Formula  Symmetry  Theory  Volume [Å³ per atom]
GaMoTe2  Cmmm  r2SCAN+rVV10  27
Li8Mn3Ge4O15  Cm  r2SCAN+U  11
MnScF7  Imma  r2SCAN+U  14
Sr7Al2Cr2Ti4Si2O17  I4/mmm  r2SCAN  13
SmPd3Al9  R32  r2SCAN  18
ZrTi2Cu  Cmcm  r2SCAN  17
Ti2TaN2  C2/m  r2SCAN  11
La4RuPt3  Pmm2  r2SCAN  25
Bi3O2Se3  I4/mmm  r2SCAN+D4  23
CaCuMgVSe4  P1  r2SCAN  22
NiZrSe5  P21/m  r2SCAN+rVV10  22
vanadium(III) oxyfluoride  Fdd2  r2SCAN+U  10
zinc tin antimonide  P2/m  r2SCAN+rVV10  32
MnSi2B2O8  P21/c  r2SCAN+U  10
Li8Mn3Sn4O15  C2/m  r2SCAN+U  10
NiAs2S4  P21/m  r2SCAN+rVV10  20